Simulation summary

Compound; System; Theory; Result
gaseous AcOtBu⁺; doublet, cation of: tert-butyl acetate; ωB97X-D3(BJ); "shortest C–H bond 1.098 angstrom; longest C–H bond distance 1.103 angstrom; minimum C-C bond length 1.503 angstrom; max. bond length d(C-C) 1.517 angstrom; shortest C–O bond 1.261 angstrom; longest C–O bond distance 1.565 angstrom"
gaseous THF⁺; doublet, cation of: tetrahydrofuran; ωB97X-D3(BJ); "shortest C–H bond 1.098 angstrom; longest C–H bond distance 1.119 angstrom; minimum C-C bond length 1.520 angstrom; max. bond length d(C-C) 1.536 angstrom; C-O bond distance 1.425 angstrom"
gaseous CH3CF=CH2; name: 2-fluoropropene; ωB97X-D3(BJ); "shortest C–H bond 1.081 angstrom; longest C–H bond distance 1.093 angstrom; minimum C-C bond length 1.321 angstrom; max. bond length d(C-C) 1.490 angstrom; C-F bond distance 1.356 angstrom"
gaseous nBuNH2⁺; doublet, cation of: butylamine; ωB97X-D3(BJ); "shortest C–H bond 1.098 angstrom; longest C–H bond distance 1.117 angstrom; minimum C-C bond length 1.522 angstrom; max. bond length d(C-C) 1.554 angstrom; C-N bond distance 1.414 angstrom; N-H bond distance 1.020 angstrom"